Task: estimate the GGA-PBE result for the (110) face of zincblende cadmium oxide (10.8 Å thick film) (remark: doubtful: it includes the strain energy of another functional's geometry).
Answer: surface energy 0.71 J/m2
In experiments on CdO (Fm-3m), the mean surface energy is 0.5 J/m² (rough surface enthalpy from heat of dissolution of powder, heat of solution calorimetry).

Q: What does PET-MAD-S 1.6 (machine-learned potential) give for the (11$\bar{2}$0) face of HgSeTeZn (space group R3m, rhombohedral) (4.3 Å thick film)?
A: The surface energy is 0.23 J/m2.

Q: What does GGA-PBEsol give for the (100) surface of PdNiGe (space group P4/nmm) (9.0 Å film)?
A: The surface energy is 1.76 J/m2.

Q: What does GGA-PBE give for the (100) face of iridium oxide (IrO$_{2}$) (space group P4$_{2}$/mnm, tetragonal) (11.2 Å thick film) (remark: doubtful: it includes the strain energy of another functional's geometry)?
A: The surface energy is 1.98 J/m2.

Q: What does GGA-PBEsol give for the (001) face of niobium disulfide (NbS$_{2}$) (space group I4$_{1}$/amd, tetragonal) (9.5 Å thick film)?
A: The surface energy is 0.60 J/m2.

Task: estimate the DFT-LDA result for the (100) face of AuCoPb$_{4}$ (space group I422, tetragonal) (13.8 Å thick film).
Answer: surface energy 0.45 J/m2

Task: estimate the DFT-LDA result for the (11-20) surface of MgSnSTe (space group R3m) (10.1 Å film).
Answer: surface energy 0.54 J/m2

Task: estimate the GGA-PBEsol result for the (11$\bar{2}$0) face of CGe$_{2}$Si$_{3}$ (space group P3m1, trigonal) (3.6 Å thick film).
Answer: surface energy 0.59 J/m2

Q: What does GGA-PBE give for the (111) face of lithium oxide (Li$_{2}$O) (space group Fm$\bar{3}$m, cubic) (5.3 Å thick film) (remark: doubtful: it includes the strain energy of another functional's geometry)?
A: The surface energy is 0.50 J/m2.

Q: What does DFT-LDA give for the (11$\bar{2}$0) face of CrMo$_{3}$N$_{4}$ (space group P$\bar{6}$m2, hexagonal) (5.6 Å thick film) (remark: doubtful: it includes the strain energy of another functional's geometry)?
A: The surface energy is 2.79 J/m2.

Q: What does r²SCAN give for the (11$\bar{2}$0) face of InTl (space group R$\bar{3}$m, rhombohedral) (10.4 Å thick film) (remark: doubtful: it includes the strain energy of another functional's geometry)?
A: The surface energy is 0.35 J/m2.

Q: What does DFT-LDA give for the (110) face of thallium iodide (TlI) (space group Fm$\bar{3}$m, cubic) (7.6 Å thick film) (remark: doubtful: it includes the strain energy of another functional's geometry)?
A: The surface energy is 0.31 J/m2.

Task: estimate the DFT-LDA result for the (311) surface of Al (space group Fm-3m) (6.1 Å film) (remark: doubtful: it includes the strain energy of another functional's geometry).
Answer: surface energy 1.21 J/m2
In experiments on Al (Fm-3m), the mean surface energy is 0.98 J/m² (crystal-vapor).

Q: What does optB88-vdW give for the (10$\bar{1}$0) face of LiTaZr (space group P6$_{3}$/mmc, hexagonal) (4.1 Å thick film) (remark: doubtful: it includes the strain energy of another functional's geometry)?
A: The surface energy is 1.50 J/m2.

Q: What does GGA-PBEsol give for the (11$\bar{2}$0) face of PdPtTe$_{2}$ (space group P$\bar{3}$m1, trigonal) (8.4 Å thick film)?
A: The surface energy is 0.57 J/m2.

Q: What does PET-MAD-S 1.6 (machine-learned potential) give for the (110) surface of Ta2W2Mo (space group I4mm) (6.8 Å film)?
A: The surface energy is 3.07 J/m2.

Q: What does GGA-PBE give for the (100) face of AsGa$_{3}$P$_{2}$ (space group I$\bar{4}$m2, tetragonal) (5.8 Å thick film) (remark: doubtful: it includes the strain energy of another functional's geometry)?
A: The surface energy is 0.74 J/m2.

Task: estimate the GGA-PBEsol result for the (11$\bar{2}$0) face of FeLiN (space group P6$_{3}$mc, hexagonal) (7.3 Å thick film) (remark: doubtful).
Answer: surface energy 1.82 J/m2

Task: estimate the GGA-PBE result for the (010) face of GaInN$_{2}$ (space group Pmc2$_{1}$, orthorhombic) (5.8 Å thick film) (remark: doubtful: it includes the strain energy of another functional's geometry).
Answer: surface energy 1.38 J/m2

Q: What does r²SCAN give for the (010) face of AsGaIn$_{2}$Sb$_{2}$ (space group Imm2, orthorhombic) (13.5 Å thick film) (remark: doubtful: it includes the strain energy of another functional's geometry)?
A: The surface energy is 0.48 J/m2.

Q: What does PET-OMat-S (machine-learned potential) give for the (100) face of AsCoMn (space group P4/nmm, tetragonal) (3.6 Å thick film)?
A: The surface energy is 1.35 J/m2.

Q: What does DFT-LDA give for the (100) face of Al$_{4}$CuRu (space group I422, tetragonal) (11.9 Å thick film) (remark: doubtful: it includes the strain energy of another functional's geometry)?
A: The surface energy is 1.91 J/m2.

Q: What does GGA-PBE give for the (100) face of rutile vanadium dioxide (space group P4$_{2}$/mnm, tetragonal) (6.9 Å thick film)?
A: The surface energy is 0.53 J/m2.

Q: What does SevenNet-0 (machine-learned potential) give for the (100) surface of GaAl4As5 (space group Imm2) (8.0 Å film)?
A: The surface energy is 0.57 J/m2.

Q: What does BLYP give for the (101) surface of gamma-TiCu (space group P4/nmm) (8.3 Å film) (remark: doubtful: it includes the strain energy of another functional's geometry)?
A: The surface energy is 1.62 J/m2.

Task: estimate the DFT-LDA result for the (010) surface of MgSnO2 (space group P21/m) (5.3 Å film) (remark: doubtful: it includes the strain energy of another functional's geometry).
Answer: surface energy 1.02 J/m2

Q: What does DFT-LDA give for the (111) surface of Au (space group Im-3m) (4.8 Å film) (remark: doubtful: it includes the strain energy of another functional's geometry)?
A: The surface energy is 1.88 J/m2.
In the lab, Au (fcc, Fm-3m) shows a mean surface energy of 1.4 J/m².

Task: estimate the GGA-PBEsol result for the (111) face of L12 FeNi$_{3}$ (space group Pm$\bar{3}$m, cubic) (6.0 Å thick film).
Answer: surface energy 2.38 J/m2

Q: What does DFT-LDA give for the (11-20) surface of Ga2PAs (space group P3m1) (3.9 Å film)?
A: The surface energy is 0.68 J/m2.

Task: estimate the GGA-PBE result for the (11$\bar{2}$0) face of CdO$_{4}$Zn$_{3}$ (space group P3m1, trigonal) (8.4 Å thick film).
Answer: surface energy 0.70 J/m2

Task: estimate the rVV10 result for the (110) face of PbSe$_{5}$Sn$_{4}$ (space group I4/mmm, tetragonal) (9.0 Å thick film) (remark: doubtful: it includes the strain energy of another functional's geometry).
Answer: surface energy 0.35 J/m2

Task: estimate the rSCAN result for the (11$\bar{2}$0) face of gallium selenide (GaSe) (space group P6$_{3}$/mmc, hexagonal) (7.7 Å thick film) (remark: doubtful: it includes the strain energy of another functional's geometry).
Answer: surface energy 0.10 J/m2